Computed values

formula; system; theory; remark; result
adsorbate-free Ir(111); "Cl atom (in Cl3Si; bonded to Si, and to Ir of the surface) of reacted SiCl4 (split into Cl3Si (on Ir) and Cl (on Ir)), surface coverage 0.98 nm⁻²"; r²SCAN+rVV10; other products may be lower; "bond distance R(Cl–Si) 2.18 Å; adsorbate–surface Cl–Ir bond length 2.54 Å; height along the surface normal, measured from the adsorbate-free slab's topmost heavy atom 2.6 Å"
α-cristobalite SiO2(101) with 4.9 F per nm²; "etch step (*O)SiF3 + *Si-F → *O-*Si + SiF4(g) (SiF4 leaving, with a neighbour's F; once the site has reacted with 2 HF), 1.63 nm² cell"; HSE06-D3(BJ)//r²SCAN+rVV10; not checked against measurements; ΔE_rxn (to adsorbed products) 2.61 eV
substitutional N at the O site in amorphous InGaZnO₄; at an O site originally bonded to Ga at 1.88 Å, Zn at 2.06 Å, Ga at 2.15 Å, In at 2.18 Å; HSE06; "a learned potential made the glass; not checked against measurements, and a related check on crystals missed; one site in one model; may include the glass's own relaxation; includes a lasting rearrangement of the glass"; (-1/+1) transition level above the valence band 1.35 eV
Si(001)/SiO₂/Al₂O₃ stack; "Si atom (bonded to 4 Si at 2.34 to 2.42 Å; 1.7 Å into the Si from the Si/SiO2 interface at the channel's lower face) in a stack"; PBEsol ΔSCF on HSE06 geometries; "atoms' shifts narrowly missed their lab check; one small model of the interface; the frozen core made Si's shifts 12% too large in test molecules"; "Si 2p chemical shift from the average binding energy in the bulk-like region of the elemental Si -0.12 eV; Si 2p binding-energy shift in the initial-state approximation, referenced to the mean line inside the silicon -0.21 eV; final-state contribution to the Si 2p core-level shift relative to the mean line inside the silicon 0.09 eV"